Calculated properties

LiFe2ZnAs2 [P4mm], +2% uniaxial strain along [001] / PBE / lowest zone-center optical phonon frequency (negative if imaginary) 113.2 cm⁻¹
ordered InP0.6As0.4 [R3m], at 1.5 GPa / PET-MAD-S 1.6 (machine-learned potential) / volume per atom 26.2 Å³ per atom